According to HSE06, MgNbPt2 (P4/mmm) has a density of states within about 0.2 eV of the Fermi level of 0.239 states/eV per atom.
According to r²SCAN, TaV<sub>2</sub> (Cmmm) ([100] axis strained uniaxially by +1.6%) has a density of states within about 0.2 eV of the Fermi level of 1.542 states/eV per atom, an energy relative to the unstrained cell of 1.553 meV/atom and a uniaxial stress, positive in tension of 1.863 GPa.
According to HSE06, AuCu2Li (I-4m2) has a density of states within about 0.2 eV of the Fermi level of 0.228 states/eV per atom and a mean Fermi velocity of 11.67 10⁵ m/s.
At the PBEsol level, MoCoNiSi<sub>6</sub> (Imm2) shows a density of states within about 0.2 eV of the Fermi level of 0.285 states/eV per atom.
At the WC level, β-MoGe<sub>2</sub> (I4/mmm) (biaxially strained by +1.2% in the (100) plane) shows a density of states within about 0.2 eV of the Fermi level of 0.275 states/eV per atom, a mean Fermi velocity of 3.942 10⁵ m/s, an energy relative to the unstrained cell of 4.852 meV/atom and a mean in-plane stress, positive in tension of 4.066 GPa.
At the PBEsol+SOC level, NiAgAl<sub>4</sub> (P3m1) (remark: doubtful) shows a density of states within about 0.2 eV of the Fermi level of 0.326 states/eV per atom.
According to rSCAN, ordered Sc<sub>3</sub>Zr<sub>0.5</sub>Ti<sub>0.5</sub> (Pmm2) has a density of states within about 0.2 eV of the Fermi level of 1.803 states/eV per atom and a largest spin moment on one atom of 0.015 μB.
At the PBEsol level, MnNi<sub>7</sub> (Im-3m) shows a density of states within about 0.2 eV of the Fermi level of 1.533 states/eV per atom, a spin polarisation near the Fermi level of -46.49 % and a largest spin moment on one atom of 3.224 μB.
According to SOGGA, tetragonal Au1 La3 N3 (P4/mmm, no. 123) has a density of states within about 0.2 eV of the Fermi level of 0.262 states/eV per atom.
According to PBEsol+SOC, GdTe<sub>2</sub> (P4/nmm) ([001] axis strained uniaxially by +2%) (remark: doubtful) has a density of states within about 0.2 eV of the Fermi level of 0.942 states/eV per atom.
According to r²SCAN, CuFeBi (P4/nmm) ([001] axis strained uniaxially by -0.8%) has a density of states within about 0.2 eV of the Fermi level of 0.402 states/eV per atom, a spin polarisation near the Fermi level of -23.47 %, a largest spin moment on one atom of 2.949 μB, an orbital moment of the most magnetic element of 0.097 μB, an energy relative to the unstrained cell of 0.118 meV/atom and a uniaxial stress, positive in tension of -0.440 GPa.
At the WC level, TaZnIn<sub>2</sub> (P4/mmm) shows a density of states within about 0.2 eV of the Fermi level of 0.658 states/eV per atom and a mean Fermi velocity of 4.963 10⁵ m/s.